1. RhAu4 in I4/m, No. 87: r²SCAN interband ε2 (3 eV) 13, interband ε2 (5 eV) 5.5
2. Zr2Pd3Cu2 in C2/m, No. 12: r²SCAN interband ε2 (3 eV) 19, interband ε2 (5 eV) 11
3. SrCoZn in Imma, No. 74: r²SCAN interband ε2 (0.5 eV) 43, interband ε2 (0.75 eV) 45, interband ε2 (1 eV) 33, interband ε2 (1.25 eV) 23, interband ε2 (1.5 eV) 20, interband ε2 (2 eV) 17
4. La2Au3Zn in Fmmm, No. 69: r²SCAN interband ε2 (0.5 eV) 64, interband ε2 (0.75 eV) 62, interband ε2 (1 eV) 40, interband ε2 (1.25 eV) 29, interband ε2 (1.5 eV) 22, interband ε2 (2 eV) 8.0